zinc-blende GaP (space group F-43m), interstitial K by r²SCAN (remark: this charge state isn't settled) → Bader charge of the K atom (defect charge -1) 0.63 e